Task: estimate the r²SCAN+rVV10 result for YbNa3At6 (space group C2).
Answer: Yb-site μ_spin magnitude (incl. SOC) 0.38 μB

Task: estimate the r2SCAN meta-GGA result for InAuTiMg (space group P4mm).
Answer: Ti-site μ_spin magnitude (incl. SOC) 0.84 μB